DFT results

formula & space group & system & method & remark & result \\
\hline
amorphous phase of In-Ga-Zn-O with 1:1:4 cation stoichiometry & - & O atom (bonded to 1 Ga and 3 Zn; 2.70 Å from the defect) at an O vacancy (charge 0; the missing O was bonded to 1 In, 1 Ga and 2 Zn; nearest metals Ga at 1.6 Å, Zn at 1.7 Å, In at 2.4 Å, Zn at 2.6 Å and Zn at 3.3 Å) & r2SCAN meta-GGA & such values missed their lab check; a learned potential made the glass & quadrupole coupling C_Q of ¹⁷O -1.82 MHz; field-gradient asymmetry η 0.25 \\
gaseous TiCl2(NH3) & - & name: amminedichlorotitanium & ωB97M-V//ωB97X-D3(BJ) & - & Ti 3d share of the orbital emptied by vertical ionization 74 %; Ti 4s share of the orbital emptied by vertical ionization 19 %; share of the orbital emptied by vertical ionization that lies outside the free atoms' occupied shells 4 %; root-mean-square radius of the orbital emptied by vertical ionization 1.4 Å \\
α-Al$_{2}$O$_{3}$(0001), hydroxylated, 15.3 bridging OH groups/nm² & - & reaction O-H* + W(NtBu)2(NMe2)2 → O-W(NtBu)2(NMe2)* + HNMe2 (first ligand exchange), surface supercell of 1.37 nm² & transition-state theory on ωB97M-V//r²SCAN+rVV10 & r2SCAN+rVV10 missed its lab check on barriers; a lower path may exist & log10 of the rate constant of crossing the barrier in s⁻¹ (from the adsorbed state, 100 °C) 0.4; log10 of the rate constant of crossing the barrier in s⁻¹ (from the adsorbed state, 200 °C) 2.7; log10 of the rate constant of crossing the barrier in s⁻¹ (from the adsorbed state, 300 °C) 4.2; log10 of the rate constant of crossing the barrier in s⁻¹ (from the adsorbed state, 400 °C) 5.2 \\
amorphous gallium zinc oxide (5:1 Ga:Zn) with one O replaced by N & - & at an O site with original bond lengths of 1.84 and 1.86 Å (Ga–O) and 2.03 Å (Zn–O) & r2SCAN meta-GGA & a learned potential made the glass; not checked against measurements, and a related check on crystals missed; the RPA puts such levels lower in energy; one site in one model & transition level below conduction band (+1/-1) 1.48 eV \\
underdense amorphous InGaZnO$_{4}$ of density 5.24 g/cm³ & - & Ga atom (bonded to 4 O at 1.79 to 1.89 Å), melt-quench model no. 8, without defects & r2SCAN meta-GGA & such values missed their lab check; a learned potential made the glass & quadrupole coupling C_Q of ⁷¹Ga 18.4 MHz; field-gradient asymmetry η 0.78 \\
fcc Rh Σ3(111)[1-10] symmetrical tilt grain boundary with S solute & - & areal solute density 1/0.75 nm⁻² & r2SCAN meta-GGA & not checked against measurements; the host has moments that may be an artifact & free-surface segregation energy from a substitutional site in bulk Rh (negative if bound) (solute left where the cleavage finds it) -2.20 eV \\
gaseous WO2(OH)(OtBu) & - & name: (tert-butoxo)(hydroxo)dioxotungsten & B2GP-PLYP-D3(BJ)//ωB97X-D3(BJ) & not checked against measurements; spin-contaminated & vertical ionization energy 11.00 eV \\
AlAuY & Pnma & r²SCAN geometry, b < a < c setting & r²SCAN + spin-orbit coupling + Boltzmann transport with a constant mean free path & the same calculation in r2SCAN missed its lab check; a component's sign depends on the scattering that is assumed; so anisotropic that a polycrystal's value can lie far from the mean & ordinary weak-field Hall coefficient at 295 K (negative if electron-like) (field along a) 4.79 ×10⁻¹⁰ m³/C; ordinary weak-field Hall coefficient at 295 K (negative if electron-like) (field along b) -2.20 ×10⁻¹⁰ m³/C; ordinary weak-field Hall coefficient at 295 K (negative if electron-like) (field along c) 2.28 ×10⁻¹⁰ m³/C; ordinary weak-field Hall coefficient at 295 K (negative if electron-like) (averaged over directions) 1.62 ×10⁻¹⁰ m³/C \\
Si-terminated tetragonal WSi$_{2}$(112) surface with one Si atom at 0.5 Å depth replaced by H & - & H sits at the side of the vacancy, whose formation is included & RPBE on rescaled rev-vdW-DF2 geometries & the same calculation in rev-vdW-DF2 missed its lab check on pure metals; a whole plane shifted sideways, so it may depend on the slab's size & substitution energy (H taken from gaseous ½ H2, Si returned to solid Si) 0.77 eV; segregation energy (from the like site 4.4 Å deep, negative if this site is favored) -1.49 eV \\
decomposition of surface-bound SiH$_{4}$ to surface-bound SiH$_{3}$ and H on Mo(110) with 10.7 coadsorbed F atoms per nm² & - & A = 1.12 nm² & RPBE//rev-vdW-DF2 & the layer rearranges into a higher form than its reference, and a lower one may exist; an adsorbed state may be short-lived; the layer has a lower arrangement that the search missed; the top lies below the separated reactants or products & reverse activation barrier from the separately adsorbed products 1.14 eV \\
reaction Ru(tmm)(CO)3* → Ru(tmm)(CO)2* + CO* on Ru(0001) precovered with 10.1 O per nm² & - & 1.59 nm² cell, tmm: trimethylenemethane & harmonic transition-state theory on RPBE//rev-vdW-DF2 & may be too fast, as any rise to the separated fragments isn't counted; the reactant is unbound in this method, so this means little & log10 of the forward rate constant in s⁻¹ (200 °C) 8.9; log10 of the forward rate constant in s⁻¹ (300 °C) 9.6; log10 of the forward rate constant in s⁻¹ (400 °C) 10.0 \\
Si(100)-(2×1) with every dimer capped by one OH and one H, the OH groups aligned on one side of the row & - & Cl atom (bonded to Mo; one of 2 alike) of intact adsorbed MoO2Cl2, surface coverage 0.85 nm⁻² & r²SCAN+rVV10 & at best metastable, as a reacted form is lower & bond length Cl-Mo 2.32 Å; height above the adsorbate-free surface's top heavy atom 2.0 Å \\
HfZrO$_{4}$ (HZO) & Pc & Ga-on-Hf substitution, polar orthorhombic phase, Hf and Zr in alternate (001) planes, charge 0, spin 1/2, about C1 symmetry, nucleus: Zr with 7 O at 2.01 to 2.36 Å, 2.36 Å from the atom with the most spin & r²SCAN on HSE06 geometries & a lower, rearranged state exists; the isotropic part is numerically unsure by about 3 MHz; the isotropic part lacks core polarization; in a test radical the isotropic part was over 25% off the all-electron value & isotropic ⁹¹Zr hyperfine coupling a 5.39 MHz \\
initially bare wurtzite ZnO(10-10) after substituting 2 Br for each of 4.5 O per nm² & - & removal of one surface atom as ZnBr2(g), cell area 1.34 nm² & RPBE//r²SCAN+rVV10 & not checked against measurements; a rebuilt layer, which a real surface needn't reach; an upper bound & removal energy (at the easiest site found, with any ligands taken from the surface) 0.59 eV \\
the aqueous reaction CH3C(O)OOH + GeF(SiH3)3 → CH3COOH + GeF(SiH3)2(OSiH3) & - & undissociated molecules at 1 mol/L in pure water, no explicit solvent & PBE0-D3(BJ)/SMD//B3LYP-D4 & checked against only a few measurements & Gibbs energy of reaction at 25 °C -417.8 kJ/mol \\
gas-phase reaction SiH2I2 + HF → SiHFI2 + H2 & - & - & ωB97M-V//PBE0-D3(BJ) in PySCF & not checked against measurements; the barrier from the reactants' complex may be much higher & activation enthalpy at 298 K (one step, from separated reactants) 128.3 kJ/mol \\
the aqueous equilibrium [Sc(H2O)7]³⁺ + NH3 ⇌ [Sc(NH3)(H2O)7]³⁺ & - & - & ωB97M-V/C-PCM//B3LYP-D4 with no outer waters & the same calculation in ωB97M-V/SMD missed its lab check & log10 of the binding constant at 25 °C 5.8 \\
wurtzite GaN & P63mc & vacancy of Ga next to a vacancy of N, net spin 2 μB at charge +2 and 1 μB at charge +1 & HISS & such values missed their lab check & relaxation energy (charge +2, from the geometry of charge +1) 0.71 eV; Huang Rhys factor (charge +2, from the geometry of charge +1) 17; effective phonon energy (charge +2, along the +2/+1 configuration coordinate) 37 meV; relaxation energy (charge +1, from the geometry of charge +2) 0.74 eV; Huang Rhys factor (charge +1, from the geometry of charge +2) 17; effective phonon energy (charge +1, along the +2/+1 configuration coordinate) 39 meV \\
Al$_{3}$Sc (scandium trialuminide) & Pm-3m & Ge substituting for Al at the (111) antiphase boundary, with a 1/2[1-10] translation across the fault, measured from the value at its bulk site & RPBE on rescaled r²SCAN geometries (VASP) & not checked against measurements & site energy (1.1 Å from the fault's middle, beside 8 Al and 4 Sc) -0.186 eV; site energy (1.1 Å from the fault's middle, beside 9 Al and 3 Sc) -0.102 eV \\
the gas-phase addition MoO2(acac)2 + H2O → MoO(acac)2(OH)2 & - & acac: acetylacetonate & PBE0-D3(BJ)//ωB97X-D3(BJ) & not checked against measurements & activation enthalpy at 298 K (from separated reactants, singlet path) 107.1 kJ/mol \\
a 4-layer stack of MoSe2 in AbA CaC BcB CbC stacking & - & sites lettered from the bottom, anions in capitals & r²SCAN+rVV10 & - & spacing between the facing atomic planes of layers 1 and 2 (from the bottom) 3.252 Å; spacing between the facing atomic planes of layers 2 and 3 (from the bottom) 3.244 Å; spacing between the facing atomic planes of layers 3 and 4 (from the bottom) 3.253 Å \\
loss of H⁺ from [MgCl(H$_{2}$O)$_{5}$]⁺ to give [MgCl(OH)(H$_{2}$O)$_{4}$] in water & - & - & ωB97M-V/SMD//B3LYP-D4 with 12 explicit outer waters & this method missed its lab check; the method's mean absolute error on like measurements is 1.6 log units & pKa at 25 °C 11.0; standard Gibbs energy of reaction at 25 °C 63.1 kJ/mol \\
(0001)-oriented β-Si$_{3}$N$_{4}$ with 6.0 NH$_{2}$ and 6.0 NH surface species per nm² & - & band of the Si-N stretch of NH2 bonded to Si (mixed with the motion of the slab's own bonds; one mode per cell) at the reacting site before the step N-H* + SiMe3Cl → N-SiMe2Cl* + CH4, simulation cell of 1.5 nm² & DFT (PBEsol) & not checked against measurements & infrared intensity (per cell, field normal to the surface) 9.3 km/mol \\
*BH$_{2}$N(C(CH$_{3}$)(NCH(CH$_{3}$)$_{2}$))(CH(CH$_{3}$)$_{2}$) → *iPr-amd + *BH$_{2}$ step on cobalt (0001) & - & iPr-amd: N,N'-diisopropylacetamidinate & rev-vdW-DF2 & - & B-N distance in the transition state (breaking bond) 2.39 Å; magnitude of the transition state's imaginary frequency (rigid slab) 168 cm-1; net Bader charge on the adsorbate in the transition state -0.59 e; zero-point correction to the forward barrier -0.08 eV \\